## KAl9O14 (space group P21/c)
r²SCAN results
stiffness coefficient c44: 112 GPa
stiffness coefficient c55: 84.7 GPa
stiffness coefficient c66: 93.2 GPa
stiffness coefficient c15: 2.1 GPa
stiffness coefficient c25: 13.3 GPa
stiffness coefficient c35: 18.2 GPa

## BaLa₃S₄ (space group P6₃/mmc, #194)
r2SCAN+rVV10 results
stiffness coefficient c11: 112 GPa
stiffness coefficient c12: 51.0 GPa
stiffness coefficient c13: 57.2 GPa
stiffness coefficient c33: 116 GPa
stiffness coefficient c44: 56.1 GPa

## NO₃Sr₂Ta (space group Immm, #71)
r²SCAN results
stiffness coefficient c11: 307 GPa
stiffness coefficient c12: 61.3 GPa
stiffness coefficient c13: 84.2 GPa
stiffness coefficient c22: 326 GPa
stiffness coefficient c23: 72.4 GPa
stiffness coefficient c33: 262 GPa

## BeCl₄Cs₂ (space group Pnma, #62)
r2SCAN+rVV10 results
stiffness coefficient c44: 8.6 GPa
stiffness coefficient c55: 9.6 GPa
stiffness coefficient c66: 10.2 GPa